First-principles data

At the r²SCAN level, NaC4N3 (P-1, no. 2) shows a minimum C–N interatomic distance of 1.16 Å, a distance between nearest carbon atoms of 1.39 Å and a minimum Na–N interatomic distance of 2.38 Å.
According to r²SCAN, Zr2Cu2Ga (Immm, no. 71) has a distance between nearest copper atoms of 2.41 Å, a minimum Cu–Ga interatomic distance of 2.45 Å and a minimum Zr–Cu interatomic distance of 2.79 Å.
According to r²SCAN, Pd5Ag2Sn (I4/mmm, no. 139) has a distance between nearest palladium atoms of 2.77 Å, a minimum Pd–Sn interatomic distance of 2.77 Å and a minimum Pd–Ag interatomic distance of 2.81 Å.
At the r²SCAN level, Li3AcP2 (P-3m1, no. 164) shows a minimum Li–P interatomic distance of 2.57 Å, a distance between nearest lithium atoms of 2.66 Å and a minimum Ac–P interatomic distance of 3.14 Å.
According to r2SCAN+rVV10, C8H16CuN6O7 (P-1, no. 2) has a minimum O–H interatomic distance of 0.97 Å, a minimum N–H interatomic distance of 1.02 Å, a minimum C–H interatomic distance of 1.08 Å, a minimum C–O interatomic distance of 1.23 Å, a minimum C–N interatomic distance of 1.34 Å and a minimum Cu–N interatomic distance of 1.96 Å.
At the r²SCAN level, Sr2YNpO6 (P2_1/c, no. 14) shows a minimum Np–O interatomic distance of 2.13 Å, a minimum Y–O interatomic distance of 2.26 Å and a minimum Sr–O interatomic distance of 2.49 Å.
At the r²SCAN level, Hf2MnCu (Fm-3m, no. 225) shows a minimum Hf–Cu interatomic distance of 2.75 Å and a minimum Hf–Mn interatomic distance of 2.75 Å.
According to r²SCAN, Zr2GeSiS2 (P-4m2, no. 115) has a minimum Ge–Si interatomic distance of 2.54 Å and a minimum Zr–S interatomic distance of 2.68 Å.
According to r²SCAN, Ce2MgSi2 (P4/mbm, no. 127) has a distance between nearest silicon atoms of 2.39 Å, a minimum Mg–Si interatomic distance of 2.98 Å and a minimum Ce–Si interatomic distance of 3.07 Å.
At the r²SCAN level, Ta2V3Mo6 (C2/m, no. 12) shows a distance between nearest molybdenum atoms of 2.63 Å, a minimum V–Mo interatomic distance of 2.64 Å and a minimum Ta–V interatomic distance of 2.72 Å.
At the r2SCAN+rVV10 level, InPS4 (P-1, no. 2) shows a minimum P–S interatomic distance of 2.02 Å and a minimum In–S interatomic distance of 2.58 Å.
At the r2SCAN+rVV10 level, SrMgN (Cmcm, no. 63) shows a minimum Mg–N interatomic distance of 2.14 Å and a minimum Sr–N interatomic distance of 2.52 Å.
At the r²SCAN level, Cr3B4 (Immm) shows a distance between nearest boron atoms of 1.70 Å and a minimum Cr–B interatomic distance of 2.16 Å.
According to r²SCAN, Sr2CuGe2Si (Fmmm) has a minimum Cu–Si interatomic distance of 2.31 Å, a minimum Cu–Ge interatomic distance of 2.39 Å, a minimum Sr–Ge interatomic distance of 3.32 Å and a minimum Sr–Si interatomic distance of 3.34 Å.
According to r²SCAN, IrZn4Ga (C2/c, no. 15) has a distance between nearest zinc atoms of 2.47 Å and a minimum Ir–Ga interatomic distance of 2.50 Å.
According to r²SCAN, Ti3PtC2 (P6_3/mmc, no. 194) has a minimum Ti–C interatomic distance of 2.09 Å and a minimum Ti–Pt interatomic distance of 2.75 Å.
At the r²SCAN level, Sr3RhC4 (C2/m, no. 12) shows a distance between nearest carbon atoms of 1.29 Å, a minimum Rh–C interatomic distance of 2.00 Å and a minimum Sr–C interatomic distance of 2.70 Å.
At the r²SCAN level, TiCoNiCu (F-43m, no. 216) shows a minimum Co–Cu interatomic distance of 2.49 Å, a minimum Ti–Co interatomic distance of 2.49 Å and a minimum Ti–Ni interatomic distance of 2.49 Å.
According to r²SCAN, Ba4RuIr2O10 (Cmc2_1, no. 36) has a minimum Ru–O interatomic distance of 1.90 Å, a minimum Ir–O interatomic distance of 1.97 Å and a minimum Ba–O interatomic distance of 2.55 Å.
At the r²SCAN level, ScRh2In (P4/mmm, no. 123) shows a minimum Rh–In interatomic distance of 2.77 Å and a minimum Sc–Rh interatomic distance of 2.77 Å.
At the r²SCAN level, BiO2 (Pmc2_1, no. 26) shows a minimum Bi–O interatomic distance of 2.04 Å.
At the r2SCAN+rVV10 level, Cs2SrEuBi2 (P-4m2, no. 115) shows a minimum Eu–Bi interatomic distance of 3.35 Å, a minimum Sr–Bi interatomic distance of 3.35 Å and a minimum Cs–Bi interatomic distance of 3.88 Å.
At the r2SCAN+rVV10 level, C20H22N2O10S2Zn (C2/m, no. 12) shows a minimum H–O interatomic distance of 0.98 Å, a minimum H–C interatomic distance of 1.08 Å, a minimum N–C interatomic distance of 1.34 Å, a distance between nearest carbon atoms of 1.37 Å, a minimum O–S interatomic distance of 1.46 Å and a minimum N–Zn interatomic distance of 2.09 Å.
At the r2SCAN+U level, Ac3Al2MoO9 (P-3m1, no. 164) shows a minimum Al–O interatomic distance of 1.89 Å, a minimum Mo–O interatomic distance of 2.08 Å and a minimum Ac–O interatomic distance of 2.76 Å.
According to r²SCAN, Zr2Co3Si (P6_3/mmc, no. 194) has a minimum Co–Si interatomic distance of 2.38 Å and a minimum Zr–Co interatomic distance of 2.75 Å.
At the r2SCAN+rVV10 level, Cs2Er2NpS6 (C2/m, no. 12) shows a minimum Np–S interatomic distance of 2.70 Å, a minimum Er–S interatomic distance of 2.72 Å and a minimum Cs–S interatomic distance of 3.48 Å.
At the r²SCAN level, Tm4B3C4 (P-1, no. 2) shows a minimum B–C interatomic distance of 1.46 Å and a minimum Tm–C interatomic distance of 2.23 Å.
At the r²SCAN level, La2YMg5 (I4/mmm, no. 139) shows a distance between nearest magnesium atoms of 3.19 Å, a minimum Y–Mg interatomic distance of 3.19 Å and a minimum La–Mg interatomic distance of 3.35 Å.
At the r²SCAN level, NiPS (P2_1/c, no. 14) shows a minimum P–S interatomic distance of 2.13 Å and a minimum Ni–P interatomic distance of 2.28 Å.
At the r²SCAN level, RbK2YbV2O8 (P-3m1) shows a minimum V–O interatomic distance of 1.65 Å, a minimum Yb–O interatomic distance of 2.21 Å, a minimum K–O interatomic distance of 2.60 Å and a minimum Rb–O interatomic distance of 3.07 Å.
At the r²SCAN level, Gd2PuO6 (P-3m1) shows a minimum Pu–O interatomic distance of 1.94 Å and a minimum Gd–O interatomic distance of 2.31 Å.
According to r²SCAN, Hf3Ir3GaGe2 (P-62m) has a minimum Ir–Ge interatomic distance of 2.51 Å, a minimum Ir–Ga interatomic distance of 2.56 Å and a minimum Hf–Ge interatomic distance of 2.78 Å.